Q: What does SCAN give for Au3RbS2 (C2/m, No. 12)?
A: The direction-averaged hole mass mh (harmonic mean) is 1.491 m_0.

Q: What does AM05 give for MgSrO4 (C2, No. 5) (+1% biaxial strain in the (100) plane)?
A: The direction-averaged hole mass mh (harmonic mean) is 1.893 m_0.